When the band of the O-H stretch of hydrogen-bonded OH bonded to Ga and In (one mode per cell) at the reacting site after the step O-GaMe2* + H2O → O-GaMe(OH)* + CH4 (earlier: GaMe3 binds at O-H and loses Me as CH4) on amorphous InGaZnO4 with 6.9 OH per nm² (1.2 nm² cell) is calculated with r2SCAN+rVV10 (remark: such values missed their lab check in r2SCAN+rVV10; one small patch, and a learned potential made the glass; the product may have lower forms; rough for a hydrogen-bonded group), the Morse estimate of the anharmonic vibrational wave number is 3241 cm-1.
We ran r2SCAN+rVV10 on the band of the antisymmetric N-H stretch of weakly hydrogen-bonded NH2 bonded to Si (one mode per cell) at the reacting site after the step N-H* + SiMe3(NMe2) → N-SiMe3* + HNMe2 on amorphous Si$_{3}$N$_{4}$ surface carrying 4.3 × 10¹⁴ NH$_{2}$/cm² and 4.3 × 10¹⁴ NH/cm² (1.2 nm² supercell) (remark: such values missed their lab check in r2SCAN+rVV10; one small patch, and a learned potential made the glass; the product may have lower forms; rough for a hydrogen-bonded group) and found that its Morse estimate of the anharmonic vibrational wave number is 3367 cm-1.
When the band of the O-H stretch of weakly hydrogen-bonded OH bonded to Hf and Si (one mode per cell) at the reacting site after the step O-HfBr3* + H2S → O-HfBr2(SH)* + HBr (earlier: HfBr4 binds at O-H and loses Br as HBr) on (101) surface of α-cristobalite SiO$_{2}$ with 4.9 Q³ silanols/nm² (1.6 nm² supercell) is calculated with r2SCAN+rVV10 (remark: such values missed their lab check in r2SCAN+rVV10; the product may have lower forms; rough for a hydrogen-bonded group), the Morse estimate of the anharmonic vibrational wave number is 3391 cm-1.
We ran r2SCAN+rVV10 on the band of the O-H stretch of hydrogen-bonded OH bonded to two Al (the higher in wavenumber of 2 such; one mode per cell) on amorphous Al2O3 with 7.2 OH per nm² (1.1 nm² cell) (remark: such values missed their lab check in r2SCAN+rVV10; one small patch, and a learned potential made the glass; rough for a hydrogen-bonded group) and found that its Morse estimate of the anharmonic vibrational wave number is 3360 cm-1.